First-principles data

compound & space group & functional & density of states within about 0.4 eV of the Fermi level [states/eV per atom] \\
\hline
tetragonal Y$_2$Pd$_4$Ga$_3$Ge & P$\bar{4}$m2 & DFT-r2SCAN & 0.461 \\